First-principles data

Compound, Symmetry, Theory, Lowest optical phonon at the zone centre (negative if imaginary) [cm⁻¹]
Ga2AlB2N5, "R3m, No. 160", PET-OMAD-S (machine-learned potential), 97.22